{"compound": "La2ScAlO6 (lanthanum scandium aluminum oxide)", "space_group": "I4/m", "system": "uniaxial strain ε = +2% along [100]", "method": "MACE-MPA-0 (machine-learned potential)", "volume per atom [Å³ per atom]": 12.3}
{"compound": "V2GaO4 (vanadium gallium oxide)", "space_group": "Fd-3m", "system": "ε_biax = +2% in the (110) plane", "method": "PET-MAD-S 1.6 (machine-learned potential)", "strain energy Es [meV atom⁻¹]": 6.886, "mean in-plane stress σ∥ (positive = tensile) [GPa]": 5.614}
{"compound": "ZrSnS2Se2", "space_group": "P3m1", "method": "rev-vdW-DF2", "formation energy per atom [eV per atom]": -0.93}
{"compound": "YTaO4 (yttrium tantalum oxide)", "space_group": "I4_1md", "system": "constrained to the ScTaO4 lattice", "method": "r2SCAN", "harmonic mean of the directional hole effective masses [m_e]": 2.317}